DFT results

Crystal; Space group; Functional; Remark; ΔH_mix relative to LaVO4 (I41/amd) and LaAsO4 (I41/amd) [meV atom⁻¹]
VLa2AsO8; I-4m2; HSE03; doubtful: it includes the strain energy of another functional's geometry; -0.343